Calculated properties

Crystal, System, Theory, Remark, Ga 1s XPS binding energy shift (initial-state approximation) referenced to the mean of all Ga sites in the defect-free film [eV], "Ga 1s binding energy shift in the initial-state approximation, relative to the same atom without the defect [eV]"
"gallium zinc oxide (amorphous, 5 Ga per 1 Zn)", "Ga atom (bonded to 4 O; 1.86 Å from the defect) at an O vacancy (charge +2; the missing O was bonded to 3 Ga; nearest metals Ga at 1.9 Å, Ga at 2.8 Å, Ga at 2.9 Å, Ga at 3.1 Å and Ga at 3.6 Å)", r²SCAN, "not checked against measurements; a learned potential made the glass; includes a lasting rearrangement of the glass; without the cell's charged background, about 0.2 eV higher per unit of positive charge; with the core hole its sign may differ", 0.80, 0.98